CaCd3Zn2N2As2 (#6) | DFT (r2SCAN) (remark: doubtful: the cell and its end members may not have kept one structure) | mixing enthalpy with respect to P21/m Ca2ZnNAs and P21/m Cd2ZnNAs: -21.97 meV atom⁻¹